[DFT (PBEsol)] Rb2AgMnF6 (Fm-3m), +0.8% uniaxial strain along [111]: magnetization M = 0.4 μB per atom